Task: estimate the r²SCAN result for Cl₄ITl (Fddd, orthorhombic).
Answer: calculated band gap Eg 2.09 eV

Q: What does r²SCAN give for the (100) face of Dy₆GaNi₂ (Immm, orthorhombic) (treated as non-magnetic)?
A: The work function Φ is 2.88 eV.

Q: What does HSE06 give for Ba₃S₇Th (Imm2, orthorhombic)?
A: The calculated minimum direct band gap is 2.92 eV.

Q: What does HSE06 give for CoKO₂ (P6₃/mmc, hexagonal) (remark: with a line 77% as strong at 601 cm⁻¹)?
A: The HSE06 Raman shift of the most intense line is 501 cm^-1.

Task: estimate the r²SCANh result for Ag₄Ge₂HgS₇ (Cc, monoclinic).
Answer: formation energy from the elements -0.33 eV atom⁻¹

Task: estimate the r²SCAN result for CoFeS₄ (P2₁/c, monoclinic).
Answer: TD-DFT optical penetration depth δp at λ = 30.4 nm 50.5 nm, TD-DFT optical penetration depth δp at λ = 58.4 nm 7.1 nm, reflectivity at 30.4 nm (TDDFT) 0.60 % and reflectivity at 58.4 nm (TDDFT) 33.3 %

Task: estimate the r²SCAN result for TbCuAsH (P4/nmm).
Answer: G 56 GPa and Young modulus 140 GPa

Q: What does r²SCAN give for Ge₄Sc₅ (Pnma, orthorhombic)?
A: The r.m.s. velocity on the Fermi surface is 2.63 10⁵ m/s, the ωp (E ∥ a) is 2.26 eV, the ħω_p,b is 1.26 eV and the plasma frequency along the c axis is 2.40 eV.